1. bare W(110), bis(ethylcyclopentadienyl)ruthenium adsorbed on a full inhibitor layer of (dimethylamino)trimethylsilane (bound by SiMe3(NMe2) → SiC5H14N* + ½ H2; 2.0 per nm²), less one molecule per cell,, 1.48 nm² cell, gas at 10 Pa: transition-state theory on rev-vdW-DF2//r2SCAN+rVV10 (remark: not checked against measurements; with estimated vibrations) log10 of the equilibrium fractional coverage by the intact molecule, ignoring reactions (250 °C) -1.0
2. amorphous SiO2 surface with an OH density of 4.1 nm⁻², Mo(CO)6 adsorbed on a full inhibitor layer of bis(dimethylamino)dimethylsilane (bound by SiMe2(NMe2)2 + H* → SiC4H12N* + C2H7N; 2.1 per nm²), 1.45 nm² cell, gas at 10 Pa: transition-state theory on ωB97M-V//r2SCAN+rVV10 (remark: not checked against measurements; one patch of a glass that a learned potential made; the slab has a lower form; with estimated vibrations) log10 of the equilibrium fractional coverage by the intact molecule, ignoring reactions (250 °C) -7.5
3. amorphous HfO2 with 6.7 OH per nm², bis(ethylcyclopentadienyl)ruthenium adsorbed on a full inhibitor layer of butanethiol (bound by BuSH + OH* → C4H9S* + H2O; 3.3 per nm²), less one molecule per cell,, 1.19 nm² cell, gas at 10 Pa: transition-state theory on r2SCAN+rVV10 (remark: not checked against measurements; one patch of a glass that a learned potential made; with estimated vibrations) log10 of the equilibrium fractional coverage by the intact molecule, ignoring reactions (250 °C) -5.1
4. bare TiN(100), TiCl4 adsorbed on a full inhibitor layer of acetic acid (bound by AcOH → C2H3O2* + ½ H2; 5.6 per nm²), 1.78 nm² cell, gas at 10 Pa: transition-state theory on r2SCAN+rVV10 (remark: not checked against measurements; the adsorbed precursor is ionized, so this holds only at about one per cell; with estimated vibrations) log10 of the equilibrium fractional coverage by the intact molecule, ignoring reactions (250 °C) -5.6
5. amorphous Al2O3 with 7.2 OH per nm², H2 adsorbed on a full inhibitor layer of HCOOH (bound by HCOOH + OH* → CHO2* + H2O; 4.5 per nm²), 1.11 nm² cell, gas at 10 Pa: transition-state theory on rev-vdW-DF2//r2SCAN+rVV10 (remark: r2SCAN+rVV10 missed its lab check on layers' densities and losses; one patch of a glass that a learned potential made; the slab has a lower form) log10 of the equilibrium fractional coverage by the intact molecule, ignoring reactions (250 °C) -7.7
6. a-Si3N4 surface bearing 4.3 NH2 groups and 4.3 NH groups per nm², MoO2Cl2 adsorbed on a full inhibitor layer of 1,2,4-triazole (bound by triazole + NH2* → C2H2N3* + NH3; 3.4 per nm²), less one molecule per cell,, 1.16 nm² cell, gas at 10 Pa: transition-state theory on optB88-vdW//r2SCAN+rVV10 (remark: not checked against measurements; one patch of a glass that a learned potential made; the slab has a lower form; with estimated vibrations) log10 of the equilibrium fractional coverage by the intact molecule, ignoring reactions (400 °C) -3.1
7. bare Ru(10-10), HfCl4 adsorbed, 0.92 nm² cell, gas at 10 Pa: transition-state theory on r2SCAN+rVV10 (remark: r2SCAN+rVV10's magnetism here may be an artefact) log10 of the equilibrium fractional coverage by the intact molecule, ignoring reactions (250 °C) 0.0
8. bare copper(111), Hf(NO3)4 adsorbed on a full inhibitor layer of butanethiol (bound by BuSH → C4H9S* + ½ H2; 6.1 per nm²), 1.48 nm² cell, gas at 10 Pa: transition-state theory on rev-vdW-DF2//r2SCAN+rVV10 (remark: not checked against measurements; with estimated vibrations) log10 of the equilibrium fractional coverage by the intact molecule, ignoring reactions (250 °C) -8.2